DFT results

MgZn2Sn5O8 [Pmm2] / r2SCAN+rVV10 / electron effective mass: 0.67 electron masses
AgGa6 [P4/mmm] / rev-vdW-DF2 / density of states within about 0.4 eV of the Fermi level: 0.365 states/eV per atom